Computed values

## third transition state in the aqueous cleavage of the Ge-N bond of GeF3-NHGe(OH)3 (a cluster model of the oxidised surface of a nitride of Ge) by water, 3 further explicit waters, in pure water, associative path; at this point: H transfer
B3LYP-D4/C-PCM results
Ge–N(leaving group) distance: 1.893 Å
imaginary frequency magnitude: 900 cm^-1

## gas-phase ligand transfer SiH[N(CH3)2]3 + SiH2Cl2 → SiCl[N(CH3)2]3 + SiH3Cl
PW6B95-D3(BJ)//ωB97X-D3(BJ) results
remark: not checked against measurements; part of the path wasn't followed, so the barrier may be higher
enthalpy of the singlet transition state relative to the separated reactants at 298 K: 106.5 kJ mol⁻¹

## amorphous Si36F8O68 representing fluorosilicate glass (SiOF) with 7 at.% F, reaction Si-O + H2S → Si-SH + H-O of one molecule with one Si-O bond, at one 1.59 Å bond picked as typical, with the attacked Si bonded to 1 F and 3 O, and the leaving O to 2 Si at an angle of 153° to the bond, with the molecule beside it, before it reacts
r²SCAN+rVV10 results
remark: the glass is a bond-switching model
distance between the attacked Si and the leaving O: 1.59 Å
separation between the Si under attack and the incoming molecule's S: 3.96 Å
distance between the S of the molecule and the transferred H: 1.34 Å
leaving O–transferred H separation: 3.16 Å

## bare TiN(100), surface Ti atom (bonded to H and 5 N, and to B of the adsorbate; 0.1 Å below the adsorbate-free surface's top heavy atom; one of 2 alike) beside intact adsorbed BH3, coverage 0.86 per nm²
RPBE ΔSCF on r²SCAN+rVV10 geometries results
remark: its lab check passed, but had no case like this; its calibration, in a metal, may not carry over
Ti 2p3/2 core-level binding energy (CLBE, Fermi-level reference, aligned to one measured peak): 454.83 eV

## amorphous hydrogenated silicon carbide (a-SiC:H) containing 42 at.% hydrogen (Si40C44H60 model), reaction Si-CH3 + HBr → Si-Br + CH4 of one molecule with one Si-CH3 bond, at a representative 1.89 Å Si–C bond, with the attacked Si coordinated by 4 C, and the leaving C by 3 H and 1 Si at 111°, 111° and 112° to that bond
PBE0-D3(BJ) on r²SCAN+rVV10 geometries results
remark: the same calculation in r2SCAN+rVV10 missed its lab check on reaction energies; the glass is a bond-switching model
E(reacted glass) + E(gas-phase by-product) − E(pristine glass) − E(gas-phase reactant): -1.35 eV

## Ga3AlP4 in P-43m, Mo on Al's site, an ordered alloy
hybrid DFT (HSE06) results
remark: less sure for a partly filled d or f shell
(0/+) charge transition level above the VBM: 1.04 eV
(0/+) charge transition level below the CBM: 1.25 eV
(-/0) charge transition level above the VBM: 1.59 eV
(-/0) charge transition level below the CBM: 0.70 eV

## V_O near the a-Y2O3/a-SiO2 interface, z = 5.6 Å into a-SiO2 (z = 0 at interface 1), bonding neighbors: 2 Si, E_F = 0 at the a-Y2O3 VBM, O2 molecules as chemical potential reference
HISS results
remark: one site in one model; includes a wider rearrangement of the stack; not checked against measurements
ΔE_f, charge state +1: 4.40 eV

## otherwise clean InP(110), reaction H2(g) + Cl* → H* + HCl(g) (exchange with a surface group; the molecule's H atom bonds to the surface group's Cl atom, and the rest of the molecule stays on the surface) at a surface In atom, a neighbouring P bears H, 1.47 nm² cell
r²SCAN+rVV10 results
remark: not checked against measurements; the products lie above the transition state; the saddle covers only part of the step
activation energy from the start of the reaction path: 0.52 eV
energy of the transition state above the separated reactants: 0.40 eV
overall kinetic barrier for reaction and desorption (largest cumulative climb between any state and a later one): 1.38 eV

## monoclinic ZrO2 in P2_1/c, No. 14, Sc–Ta complex (Sc_Zr–Ta_Zr), energetically preferred configuration in each charge state
HSEsol results
remark: not checked against measurements
defect relaxation volume for q = 0: -4.4 Å³
slope of the defect formation energy versus biaxial strain in the (001) plane (tensile positive) for charge state 0: 93 meV/%
formation energy change per unit tensile strain under [100] uniaxial stress, defect charge 0: 23 meV/%

## pre-reaction complex of the gas-phase insertion ReCl5 + SiCl2 → Re(SiCl3)Cl4, S = 1
ωB97X-D3(BJ) results
ΔS(298 K, 1 bar) relative to separated reactants: -166.3 J/(mol K)
Re–Cl bond length (additional bond between the reactants): 2.46 Å
Mayer bond order for the additional inter-reactant Re-Cl bond: 0.57
overall charge on the first reactant's atoms by Hirshfeld (stockholder) partitioning: 0.02 e
integrated spin density on the atoms of reactant 1: 1.95

## hexagonal GeO2, interstitial Ag, under the most favourable growth conditions for the dopant, Δμ_Ag = 0 eV relative to the elemental phase
r²SCAN with HSE06 band edges results
remark: a lower state may be missing; not checked against measurements
formation energy at the VBM for charge state +1: -1.88 eV
E_form (E_F at midgap): 0.86 eV

## Ti5Si3 in P6_3/mcm, No. 193, one extra Sb atom, kick-out configuration on an Si site
DFT (r2SCAN) results
local magnetic moment on Sb: 0 Bohr magnetons
trace of the relaxation volume tensor: 21.5 Å³
closest Sb-Ti contact: 2.69 Å
closest Sb-Si contact: 3.04 Å

## a single Cr adatom on bare MgO(100)
r²SCAN+rVV10 results
nearest O neighbor distance at the minimum-energy binding site: 2.24 Å
vertical distance above the outermost atom of the clean surface, at the minimum-energy site: 2.31 Å
Bader charge at the most stable site: 0.01 e
abs(m_s) of the adatom from Hirshfeld partitioning, lowest-energy adsorption site: 5.50 Bohr magnetons

## Ga diffusion along the coincident-site Cu(111)/Si3N4(0001) heterointerface (β-Si3N4), 9:1 coincidence cell, rotation angle 0°, Si3N4 strained by -0.3% and -0.3%
RPBE results
remark: the same calculation in r2SCAN missed its lab check; an idealized interface
ΔE for moving the solute from its most stable bulk Cu site to the segregation site (negative = downhill): -0.15 eV

## a single Fe adatom at an A step (with a square microfacet) of Hf(0001)
r²SCAN+rVV10 results
remark: functionals disagree on its spin; the slab's magnetism may be an artefact
adsorption energy difference between the foot of the step and the terrace (step minus terrace, negative if the step is favored): -0.830 eV

## a Si vacancy with added 4 H near the interface of pseudomorphic Si0.5Ge0.5 on Si(001), 3.4 Å into the Si from interface 1
DFT (r2SCAN) results
remark: one site in one model; this method missed its lab check
relaxed Si-H bond length, charge 0: 1.469 Å
harmonic Si-H stretch frequency at charge 0: 2303 cm^-1
Si-H stretching-mode wavenumber including anharmonicity, charge state 0: 2231 cm^-1
harmonic Si–²H stretching frequency, charge state 0: 1657 cm^-1
anharmonic ν(Si-D), q = 0: 1620 cm^-1

## HfB2 in P6/mmm, No. 191, iron impurity atoms dissolved, Δμ_i ≤ 0 and vacancy E_f ≥ 0 as the only bounds on the rich limits, no limits from other compounds
DFT (r2SCAN) results
remark: not checked against measurements; may not be converged with the cell's size; this route is in doubt
equilibrium activation energy for diffusion by the interstitial mechanism, relative to its most stable site (Hf-rich limit): 6.89 eV
equilibrium activation energy for diffusion by the interstitial mechanism, relative to its most stable site (B-rich limit): 9.00 eV

## Ge at the Σ11 (113)[1-10] symmetric tilt grain boundary in bcc Mo, substituting for Mo 1.1 Å from the boundary plane, one solute atom per 0.99 nm²
DFT (r2SCAN) results
remark: this method missed its lab check
segregation energy relative to a substitutional site in bulk Mo (negative = favorable segregation): -0.58 eV

## α-AlF3(01-12) at its sixfold site, reaction Al(SCH3)2* + F* → Al vacancy + AlF(SCH3)2(g) at a top Al atom (originally bonded to 6 F), 1.92 nm² cell
rev-vdW-DF2//r²SCAN+rVV10 results
remark: not checked against measurements
desorption energy of the etching product: 4.83 eV

## OH-terminated α-cristobalite SiO2(101) with 4.9 single Si-OH groups per nm², band of the O-H stretch of hydrogen-bonded OH bonded to Si (one mode per cell) at the reacting site after the step O-HfI3* + H2S → O-HfI2(SH)* + HI (earlier: HfI4 binds at O-H and loses I as HI), 1.6 nm² supercell
rev-vdW-DF2 results
remark: the product may have lower forms
⟨d⟩ of the stretching bonds: 0.992 Å

## polar orthorhombic (Pca21) Hf0.5Zr0.5O2 with Sr on 6.25% of the cation sites and Ta on 12.5% of the cation sites, stress-free, one quasi-random Hf13Zr13Ta4Sr2O64 cell
DFT-LDA results
remark: not checked against measurements
average high-frequency dielectric constant ε_∞: 5.37

## cassiterite (SnO2), Sn-site Rh, charge +1, spin 1, about D2h symmetry, nucleus: Sn with 6 O at 2.05 to 2.14 Å, 3.72 Å from the atom with the most spin, mean of 4 alike
PBEsol on HSE06 geometries results
integrated spin magnetization in the atom's Voronoi volume: 0.001 electrons

## Pd2Al3 in P-3m1, free-standing 2.06 nm thick (0001) film, 20 atomic layers, both faces Al-terminated and cut 1.02 Å above the next Pd layer, 300 K, current along [11-20]
PBEsol + non-self-consistent spin-orbit coupling on rescaled r²SCAN geometries results
remark: not checked against measurements
width-normalised ballistic conductance for a chemical potential shift of -0.2 eV: 14.8 G₀/nm
width-normalised ballistic conductance for a chemical potential shift of -0.1 eV: 14.0 G₀/nm
width-normalised ballistic conductance for a chemical potential shift of +0.1 eV: 13.9 G₀/nm
width-normalised ballistic conductance for a chemical potential shift of +0.2 eV: 14.0 G₀/nm

## OH-covered monoclinic HfO2(-111) (2.3 terminal OH nm⁻², 2.3 bridging OH nm⁻²), band of the O-H stretch of hydrogen-bonded OH bonded to two Hf (2 modes per cell) at the reacting site before the step O-H* + MoOCl4 → O-MoOCl3* + HCl, 1.3 nm² supercell
r²SCAN+rVV10 results
remark: such values missed their lab check in r2SCAN+rVV10; other bonds also changed, which the equation doesn't show
intensity-weighted harmonic frequency ΣI_iω_i/ΣI_i: 3110 cm^-1
harmonic frequency with H replaced by D: 2269 cm^-1

## Rh in Fm-3m, No. 225, Al impurity on the (111) surface, with respect to substitutional Al on a mid-terrace top-layer Rh site, unreconstructed stepped (332) surface with 12.3 Å wide terraces separated by close-packed, {111}-microfaceted B steps, one Al every 8.0 Å along the step direction
r²SCAN+rVV10 on rescaled PBEsol geometries results
remark: not checked against measurements; run without spin, though the metal is nearly magnetic
site energy E_site of an impurity substituting for a host Rh atom in the step-edge row: -0.19 eV
site energy E_site of an impurity substituting for an outermost-layer Rh atom at the bottom of the step: 0.18 eV
site energy of the solute adsorbed at the step, with a bulk reservoir for the extra rhodium atom: 0.32 eV
site energy of the solute adsorbed on the terrace, with a bulk reservoir for the extra rhodium atom: 1.20 eV

## bare Ir(111), Si atom (in a molecule with no bond to the surface; bonded to N and 3 C; one of 2 alike) of intact adsorbed SiMe3(NHSiMe3), coverage 0.98 per nm²
PBEsol ΔSCF on r²SCAN+rVV10 geometries results
remark: its lab check passed, but had no case like this; at best metastable, as a reacted form is lower
Si 2p3/2 core-level binding energy (CLBE, Fermi-level reference, aligned to one measured peak): 99.65 eV

## amorphous SiO2 on rutile SnO2(101), Si atom (bonded to 4 O at 1.60 to 1.64 Å; 5.9 Å into the amorphous SiO2 from the interface) in a stack
r²SCAN ΔSCF on HSE06 geometries results
remark: atoms' shifts narrowly missed their lab check; one small model of the interface; the frozen core made Si's shifts 12% too large in test molecules
Si 2p core-level shift with respect to the mean binding energy in the a-SiO2 interior: 0.01 eV

## amorphous In-Ga mixed oxide with a molar In-to-Ga ratio of 1:2, In atom (bonded to 5 O; to 6 O without the defect; 2.06 Å from the defect) at an O vacancy (charge +2; the missing O was bonded to 1 In and 2 Ga; nearest metals Ga at 1.8 Å, In at 2.1 Å, Ga at 2.6 Å, Ga at 3.2 Å and In at 3.3 Å)
DFT (r2SCAN) results
remark: such values missed their lab check, which had only other elements; a learned potential made the glass; includes a lasting rearrangement of the glass
C_Q(¹¹⁵In): -266 MHz
asymmetry parameter η of the electric field gradient tensor: 0.89

## zinc-blende GaP, Ga-site Nb, spin state with total moment 1 μB for defect charge +1 and 2 μB for defect charge 0
hybrid DFT (HSE06) results
remark: from an extrapolated curve; such barriers missed their lab check, and real ones can be far lower
classical barrier for hole capture at charge state 0 (configuration-coordinate diagram): 0.35 eV

## rhombohedral BaTiO3, Ba-site Ta
DD-RSH-CAM results
remark: this charge state isn't settled
nearest-neighbour Ta–O distance, charge state +3: 1.89 Å
Ta displacement from the ideal lattice site, charge state +3: 1.01 Å
nearest-neighbour Ta–O distance, charge state +2: 1.88 Å
Ta displacement from the ideal lattice site, charge state +2: 0.99 Å

## the reaction Ru(CH2CHCHCH2)(PhEt)* → Ru(CH2CHCHCH2)* + PhEt* on Ru(0001) precovered with 7.5 NH per nm², 1.59 nm² cell, PhEt: ethylbenzene
harmonic transition-state theory on RPBE//rev-vdW-DF2 results
remark: the layer has a lower arrangement that the search missed; the saddle has no imaginary mode on a rigid slab; may be too fast, as any rise to the separated fragments isn't counted
log10 of the probability of reaction per impinging gas molecule at 300 °C, provided the layer does not block it: -23.3

## initially bare Si0.5Ge0.5(100)-p(2×2) with buckled dimers after adsorption of 9.8 H per nm², removal of one surface atom as GeH2(g), surface unit cell of 1.23 nm²
HSE06//r²SCAN+rVV10 results
remark: not checked against measurements; a rebuilt layer, which a real surface needn't reach; an upper bound; one random arrangement of the alloy
ΔE_removal at the most favorable site found, with any ligands drawn from the surface: 3.69 eV